First-principles data

silanol-terminated SiO₂(101) in the α-cristobalite structure, αOH = 4.9 OH/nm² (single silanols only), reaction O-HfI3* + H2O + H2O → O-HfI2(OH)* + HI + H2O (co-reactant's ligand exchange; following O-H* + HfI4 → O-HfI3* + HI; the grafted Hf is bonded to one O and one OH of the surface), periodic surface cell, 1.63 nm² by rev-vdW-DF2//r2SCAN+rVV10 (remark: not checked against measurements) => E_coads of both molecules before reaction, negative = bound -1.64 eV, reaction energy from separated reactants to separated products 0.03 eV